First-principles data

| formula | space group | system | functional | remark | E_trap [eV] |
|---|---|---|---|---|---|
| MgZnTeSe | R3m | self-trapped electron | r²SCAN+rVV10 | no self-trapped carrier was found | 0.00 |